At the PET-OMat-S (machine-learned potential) level, Co₂FeMn₃Ni₂ in C222 shows a bulk modulus K of 184 GPa.
According to PBEsol, CoIn₃Ni₂ in P4/mmm has a bulk modulus K of 142 GPa.